When ordered MnCo₂Al₁.₅In₁.₅ in #139 is calculated with r2SCAN, the avg. NN distance at the Co site (12 neighbors) is 2.714 Å.

We ran r2SCAN on CoNiCu₈ in #10 and found that its avg. NN distance at the Co site (12 neighbors) is 2.517 Å.